Formula; Case; Method; Remark; Initial-state O 1s core-level shift (CLS) from the mean O binding energy in the defect-free film [eV]; Defect-induced initial-state shift in the O 1s binding energy of the same atom [eV]
low-density a-InGaZnO4 model with ρ = 4.75 g·cm⁻³; "O atom (bonded to 2 In and 1 Ga; 3.63 Å from the defect) at an O vacancy (charge +2; the missing O was bonded to 3 In; nearest metals In at 2.4 Å, In at 2.6 Å, In at 2.9 Å, Zn at 3.1 Å and In at 4.0 Å)"; r²SCAN; "not checked against measurements; a learned potential made the glass; without the cell's charged background, about 0.2 eV higher per unit of positive charge; with the core hole its sign may differ"; -0.06; -0.05